Q: What does r²SCAN give for bcc Sn (Im-3m)?
A: The D(E) averaged from about 0.2 eV below to about 0.2 eV above E_F is 0.554 states/eV per atom and the average electron speed at the Fermi level is 15.45 10⁵ m/s.

Q: What does r²SCAN give for Mo3Pt3Co2 (Pmm2) (+1.5% shear strain between [001] and [100])?
A: The D(E) averaged from about 0.2 eV below to about 0.2 eV above E_F is 0.773 states/eV per atom, the spin polarization near the Fermi level is -20.54 % and the largest single-site spin moment (m_max) is 1.823 μ_B.

Q: What does r²SCAN give for PdNi2In (P4/mmm)?
A: The D(E) averaged from about 0.2 eV below to about 0.2 eV above E_F is 0.742 states/eV per atom, the average electron speed at the Fermi level is 3.056 10⁵ m/s, the spin polarization near the Fermi level is -66.48 %, the Voigt–Reuss–Hill shear modulus is 66.53 GPa, the Hill Young's modulus E_H is 176.1 GPa and the C11 is 227.8 GPa.

Task: estimate the r²SCAN result for Sc4RuCo (I422).
Answer: D(E) averaged from about 0.2 eV below to about 0.2 eV above E_F 0.925 states/eV per atom

Q: What does LDA give for monoclinic Ru2As3N (Pm)?
A: The D(E) averaged from about 0.2 eV below to about 0.2 eV above E_F is 0.166 states/eV per atom.

Q: What does WC give for B19 WIr?
A: The D(E) averaged from about 0.2 eV below to about 0.2 eV above E_F is 0.608 states/eV per atom and the average electron speed at the Fermi level is 5.912 10⁵ m/s.

Q: What does OFR2 give for NbV3CN3 (P3m1) (on the lattice of NbMo3CN3) (remark: doubtful: the cells may be in different spin or electronic states, so their differences needn't come from the stated change)?
A: The D(E) averaged from about 0.2 eV below to about 0.2 eV above E_F is 0.707 states/eV per atom.

Task: estimate the r2SCAN-L result for VPt3 (Pm-3m).
Answer: D(E) averaged from about 0.2 eV below to about 0.2 eV above E_F 1.076 states/eV per atom, spin polarization near the Fermi level 67.90 % and largest single-site spin moment (m_max) 1.549 μ_B
Measurements on VPt3 (phase not stated) find an ordered moment of 1 μB (for V, 1.7 K, atomically ordered).

Task: estimate the r²SCAN result for hexagonal LaCuIn (P63/mmc) (remark: doubtful: the cell's symmetry or starting geometry may have kept it from a lower structure).
Answer: D(E) averaged from about 0.2 eV below to about 0.2 eV above E_F 0.939 states/eV per atom

Task: estimate the HISS result for trigonal Ta2W3Co4 (P-3m1) (with the lattice vectors of Ta2W3Mo4).
Answer: D(E) averaged from about 0.2 eV below to about 0.2 eV above E_F 0.322 states/eV per atom, spin polarization near the Fermi level 38.90 % and largest single-site spin moment (m_max) 2.027 μ_B

Task: estimate the PBEsol+SOC result for ErZrCo2 (Fm-3m) (-3% biaxial strain in the (110) plane).
Answer: D(E) averaged from about 0.2 eV below to about 0.2 eV above E_F 1.912 states/eV per atom, largest single-site spin moment (m_max) 2.439 μ_B and maximum on-site orbital magnetic moment (absolute value) 3.077 μ_B

Task: estimate the r²SCAN result for rhombohedral AgTlO2 (R-3m) ((11-20) biaxial strain, ε = +2.4%).
Answer: D(E) averaged from about 0.2 eV below to about 0.2 eV above E_F 0.204 states/eV per atom, average electron speed at the Fermi level 2.185 10⁵ m/s, energy relative to the unstrained structure 10.30 meV per atom and mean biaxial stress (tension positive) 4.331 GPa

Task: estimate the LDA result for monoclinic MgCd2Cu2O5 (Cm) (remark: not the ground state).
Answer: D(E) averaged from about 0.2 eV below to about 0.2 eV above E_F 0.502 states/eV per atom, spin polarization near the Fermi level -22.57 % and largest single-site spin moment (m_max) 0.331 μ_B

Q: What does LDA give for tetragonal CuFeS2 (copper iron disulfide) (P-4m2) (remark: doubtful)?
A: The D(E) averaged from about 0.2 eV below to about 0.2 eV above E_F is 0.855 states/eV per atom and the average electron speed at the Fermi level is 3.350 10⁵ m/s.

Task: estimate the r²SCAN result for FePt2Pd6 (C2/m).
Answer: D(E) averaged from about 0.2 eV below to about 0.2 eV above E_F 0.894 states/eV per atom, spin polarization near the Fermi level -24.04 % and largest single-site spin moment (m_max) 3.610 μ_B

Task: estimate the PBEsol result for Ti7Mn2 (C2/m) (-0.8% biaxial strain in the (001) plane).
Answer: D(E) averaged from about 0.2 eV below to about 0.2 eV above E_F 1.066 states/eV per atom, energy relative to the unstrained structure 1.668 meV per atom and mean biaxial stress (tension positive) -2.112 GPa

Task: estimate the r²SCAN result for trigonal InAlPSb (P3m1).
Answer: D(E) averaged from about 0.2 eV below to about 0.2 eV above E_F 0.028 states/eV per atom, Voigt–Reuss–Hill shear modulus 30.95 GPa, Hill Young's modulus E_H 78.91 GPa, C11 99.69 GPa, C12 37.93 GPa and C13 30.33 GPa

Q: What does LDA give for CrFe5Al2 (I4/mmm) (+2.4% uniaxial strain along [001], other dimensions held)?
A: The D(E) averaged from about 0.2 eV below to about 0.2 eV above E_F is 0.988 states/eV per atom, the spin polarization near the Fermi level is 29.37 %, the largest single-site spin moment (m_max) is 2.033 μ_B, the E_MAE (easy axis > 0) is -0.003 meV per atom, the MCA energy density (+ easy axis, − easy plane) is -0.048 MJ/m³ and the orbital moment of the most magnetic element is 0.020 μ_B.

Task: estimate the r²SCAN result for trigonal Sc3NiZn2 (P-3m1) (external pressure of 12 GPa).
Answer: D(E) averaged from about 0.2 eV below to about 0.2 eV above E_F 0.598 states/eV per atom

Q: What does r²SCAN give for monoclinic Sc2Fe2CoAl (C2/m) ((100) in-plane biaxial strain of +2%, no out-of-plane cell relaxation)?
A: The D(E) averaged from about 0.2 eV below to about 0.2 eV above E_F is 0.635 states/eV per atom, the spin polarization near the Fermi level is -9.81 % and the largest single-site spin moment (m_max) is 2.301 μ_B.

Q: What does HSE06 give for orthorhombic Mg2Ni2Al (Immm) (+6.75% [001]/[100] shear strain)?
A: The D(E) averaged from about 0.2 eV below to about 0.2 eV above E_F is 0.316 states/eV per atom.

Q: What does LAK give for tetragonal VNi5Cu2 (I4/mmm) ((001) biaxial strain, ε = +2.4%)?
A: The D(E) averaged from about 0.2 eV below to about 0.2 eV above E_F is 0.618 states/eV per atom.

Task: estimate the r²SCAN result for MgCu4Sn-type MgLaNi4 ((001) biaxial strain, ε = -1.5%).
Answer: D(E) averaged from about 0.2 eV below to about 0.2 eV above E_F 0.900 states/eV per atom, energy relative to the unstrained structure 3.466 meV per atom and mean biaxial stress (tension positive) -2.408 GPa

Task: estimate the MS2 result for tetragonal SnPd2Cu (P4/mmm).
Answer: D(E) averaged from about 0.2 eV below to about 0.2 eV above E_F 0.387 states/eV per atom and average electron speed at the Fermi level 7.021 10⁵ m/s

Task: estimate the HSE06 result for Nb3Ta2W3 (Immm).
Answer: D(E) averaged from about 0.2 eV below to about 0.2 eV above E_F 0.668 states/eV per atom

Task: estimate the OFR2 result for monoclinic Ta2GaCl6 (C2/m) ((001) biaxial strain, ε = -1.5%).
Answer: D(E) averaged from about 0.2 eV below to about 0.2 eV above E_F 0.160 states/eV per atom

Task: estimate the LAK result for IrNiSi4 (R-3m) (+1.6% uniaxial strain along [0001]).
Answer: D(E) averaged from about 0.2 eV below to about 0.2 eV above E_F 0.182 states/eV per atom

Q: What does LDA give for trigonal Zr2PdAu3Al2 (P3m1)?
A: The D(E) averaged from about 0.2 eV below to about 0.2 eV above E_F is 0.533 states/eV per atom.

Q: What does PBEsol+SOC give for Ca2RuZnO6 (I4/m)?
A: The D(E) averaged from about 0.2 eV below to about 0.2 eV above E_F is 0.376 states/eV per atom, the largest single-site spin moment (m_max) is 1.258 μ_B and the maximum on-site orbital magnetic moment (absolute value) is 0.031 μ_B.

Q: What does PBEsol give for YHfPt6 (P4/mmm)?
A: The D(E) averaged from about 0.2 eV below to about 0.2 eV above E_F is 0.468 states/eV per atom, the Voigt–Reuss–Hill shear modulus is 101.1 GPa, the Hill Young's modulus E_H is 263.5 GPa, the C11 is 324.2 GPa, the C12 is 169.7 GPa and the C13 is 175.8 GPa.

Task: estimate the LDA result for WMn2Zn (P4/mmm).
Answer: D(E) averaged from about 0.2 eV below to about 0.2 eV above E_F 0.979 states/eV per atom, average electron speed at the Fermi level 1.673 10⁵ m/s, spin polarization near the Fermi level -70.06 % and largest single-site spin moment (m_max) 0.927 μ_B

Task: estimate the r²SCAN result for Pd2CuGa (P4/mmm) (+1.6% biaxial strain in the (001) plane).
Answer: D(E) averaged from about 0.2 eV below to about 0.2 eV above E_F 0.198 states/eV per atom, average electron speed at the Fermi level 6.564 10⁵ m/s, energy relative to the unstrained structure 3.486 meV per atom and mean biaxial stress (tension positive) 2.396 GPa